Simulation summary

We ran DFT-PBEsol on In3GaP3As (space group Cm) (biaxially strained by -2.4% in the (001) plane) and found that its strain energy is 10.28 meV atom⁻¹ and its direction-averaged in-plane stress σip (positive for tension) is -2.842 GPa.

We ran hybrid DFT (HSE06) on L21 YPd2In and found that its calculated energy gap is 0.00 eV.